Computed values

[PBEsol] Σ17 (530)/[001] symmetric tilt GB in a bcc Fe bicrystal (remark: not checked against measurements): work of separation, W_sep = 4.34 J/m²
[r2SCAN] [1-100]-tilt (11-22) symmetric grain boundary in hexagonal close-packed rhenium (remark: not checked against measurements): work of separation, W_sep = 6.84 J/m²
[r2SCAN] the (0001) twin boundary in WC-type MoP (remark: not checked against measurements): work of separation, W_sep = 5.77 J/m²
[PBEsol] bcc Ta Σ11[1-10](113) symmetric tilt GB (remark: not checked against measurements): work of separation, W_sep = 4.61 J/m²
[PBEsol] Σ41 (338)[1-10] symmetric tilt grain boundary in bcc W (remark: not checked against measurements): work of separation, W_sep = 5.64 J/m²
[PBEsol] (210)-twin boundary in the C54 form of TiSi₂, a, b, c in order of increasing length (remark: not checked against measurements): work of separation, W_sep = 2.99 J/m²
[PBEsol] (31-42) twin boundary of hexagonal close-packed Zr (remark: not checked against measurements; may depend on the cell's size; the boundary is a wide layer): work of separation, W_sep = 3.15 J/m²
[PBEsol] (431) twin grain boundary in C11b MoSi₂ (remark: not checked against measurements): work of separation, W_sep = 3.52 J/m²